{"compound": "one Fe atom on free-standing monolayer 1H-MoTe2 with two Te vacancies, one in each face and as close as they can be", "system": "where it lands, in a periodic sheet of 61 atoms", "method": "HSE06+rVV10 on r2SCAN+rVV10 geometries", "highest filled level relative to the vacuum (on the atom's side) [eV]": -5.05, "lowest empty level relative to the vacuum (on the atom's side) [eV]": -3.93}
{"compound": "baddeleyite-type HfO2", "system": "point defect P_O, O sublattice position coordinated by 4 Hf atoms, mean separation 2.20 Å, total spin magnetization 1 μB (charge state +4), 0 μB (charge state +3)", "method": "DD-r2SCAN", "remark": "it has rearranged away from the named sites; one charge is never the lowest (negative U); the host also self-traps holes; such values missed their lab check", "vertical emission energy if radiative (hole capture at charge +3) [eV]": 1.21, "vertical photoionization energy (hole release from charge +4) [eV]": 3.19}